Compound, System, Theory, Remark, Result
CO-precovered Ru(0001) (3.9 CO per nm²) with adsorbed RuO, 1.02 nm² surface supercell, rev-vdW-DF2, this method missed its lab check on clean surfaces, "reaction energy of formation from solid ruthenium, gaseous H2O and gaseous H2 1.19 eV; shift in adsorption energy vs. the clean surface (positive if weaker) -0.03 eV"
one added water molecule (whole or as two hydroxyls) in amorphous In-Ga-Zn oxide (In:Ga:Zn = 5:1:6), "at a site beside a void where it rests at charge 0 as two hydroxyls, with O bonded to In at 2.16 Å, In at 2.23 Å, Zn at 2.42 Å, and O bonded to In at 2.17 Å, Zn at 2.19 Å, In at 2.25 Å, Fermi level at the conduction band minimum, against water vapour", HSE06 (relaxed in HSE06), "a learned potential made the glass; not checked against measurements, and a related check on crystals missed; without dispersion; one site in one model", "E_form, charge state 0 -0.74 eV"